Calculated properties

r2SCAN+rVV10 gives a supported Ag_5 cluster on bare WC(0001), W-terminated (lowest in energy among the flat-lying isomers) a shortest Ag-Ag distance within the cluster of 2.83 Å, a shortest distance to a surface W atom of 2.74 Å, a net Bader charge on the cluster of -1.15 e, a net Hirshfeld spin moment on the cluster of 0.0 μB and an adhesion energy against the free cluster frozen in this shape (positive if bound) of 9.12 eV.
r2SCAN+rVV10 predicts that Ag_5 on clean monoclinic HfO2(-111) (most stable three-dimensional or standing geometry) (remark: the heaped form may be barely stable, or a saddle) has a shortest Ag-Ag distance within the cluster of 2.56 Å, a shortest distance to a surface O atom of 2.12 Å, a net Bader charge on the cluster of 0.11 e, a net Hirshfeld spin moment on the cluster of 0.6 μB and an adhesion energy against the free cluster frozen in this shape (positive if bound) of 3.17 eV.
GGA-PBEsol gives silver cluster containing 4 atoms, supported on titanium(0001) (lowest in energy among the flat-lying isomers) (remark: the program warned about an electronic state; the slab's magnetism may be an artefact) a shortest Ag-Ag distance within the cluster of 2.85 Å, a shortest distance to a surface Ti atom of 2.63 Å, a net Hirshfeld spin moment on the cluster of 0.0 μB and an adhesion energy against the free cluster frozen in this shape (positive if bound) of 8.94 eV.
r2SCAN+rVV10 predicts that a cluster of 5 Ag atoms on Si(111) with each top Si atom bonded to one CH3 (most stable three-dimensional or standing geometry) has a shortest Ag-Ag distance within the cluster of 2.66 Å, a shortest distance to a surface H atom of 2.53 Å, a net Bader charge on the cluster of 0.03 e, a net Hirshfeld spin moment on the cluster of 0.9 μB and an adhesion energy against the free cluster frozen in this shape (positive if bound) of 0.67 eV.
r2SCAN+rVV10 gives Ag_3 on NH-terminated TiN(111), NH filling every site of the next N layer (lowest in energy among the flat-lying isomers) (remark: an idealized termination) a shortest Ag-Ag distance within the cluster of 2.61 Å, a shortest distance to a surface H atom of 2.36 Å, a net Bader charge on the cluster of -0.40 e, a net Hirshfeld spin moment on the cluster of 0.0 μB and an adhesion energy against the free cluster frozen in this shape (positive if bound) of 1.61 eV.
r2SCAN+rVV10 predicts that the Ag cluster of 6 atoms on the hydroxylated α-Al2O3(0001) surface, with 15.3 bridging OH per nm² (lowest in energy among the flat-lying isomers) (remark: the flat form isn't level) has a shortest Ag-Ag distance within the cluster of 2.67 Å, a shortest distance to a surface O atom of 2.32 Å, a net Bader charge on the cluster of 0.05 e, a net Hirshfeld spin moment on the cluster of 0.0 μB and an adhesion energy against the free cluster frozen in this shape (positive if bound) of 2.10 eV.
r2SCAN+rVV10 gives a 3-atom silver nucleus on the clean NiAl(110) surface (lowest in energy among the flat-lying isomers) a shortest Ag-Ag distance within the cluster of 2.87 Å, a shortest distance to a surface Ni atom of 2.54 Å, a net Bader charge on the cluster of -0.61 e, a net Hirshfeld spin moment on the cluster of 0.0 μB and an adhesion energy against the free cluster frozen in this shape (positive if bound) of 6.32 eV.
r2SCAN+rVV10 gives silver cluster containing 5 atoms, supported on aluminum(111) (lowest in energy among the flat-lying isomers) a shortest Ag-Ag distance within the cluster of 2.81 Å, a shortest distance to a surface Al atom of 2.63 Å, a net Hirshfeld spin moment on the cluster of 0.0 μB and an adhesion energy against the free cluster frozen in this shape (positive if bound) of 7.05 eV.
r2SCAN+rVV10 predicts that silver cluster containing 6 atoms, supported on tungsten(110) (most stable three-dimensional or standing geometry) has a shortest Ag-Ag distance within the cluster of 2.67 Å, a shortest distance to a surface W atom of 2.71 Å, a net Bader charge on the cluster of -0.96 e, a net Hirshfeld spin moment on the cluster of 0.0 μB and an adhesion energy against the free cluster frozen in this shape (positive if bound) of 10.79 eV.
r2SCAN+rVV10 predicts that a 5-atom silver cluster adsorbed on the hydrogen-passivated 4H-SiC(0001) surface (one H per outermost Si) (most stable three-dimensional or standing geometry) has a shortest Ag-Ag distance within the cluster of 2.66 Å, a shortest distance to a surface H atom of 2.06 Å, a net Bader charge on the cluster of 0.03 e, a net Hirshfeld spin moment on the cluster of 0.8 μB and an adhesion energy against the free cluster frozen in this shape (positive if bound) of 0.92 eV.
GGA-PBEsol predicts that an adsorbed silver cluster of 4 atoms on clean distorted cubic TaN(100) (lowest in energy among the flat-lying isomers) (remark: a soft, vacancy-free slab, unlike the real crystal) has a shortest Ag-Ag distance within the cluster of 2.70 Å, a shortest distance to a surface N atom of 2.47 Å, a net Bader charge on the cluster of -0.54 e, a net Hirshfeld spin moment on the cluster of 0.0 μB and an adhesion energy against the free cluster frozen in this shape (positive if bound) of 4.22 eV.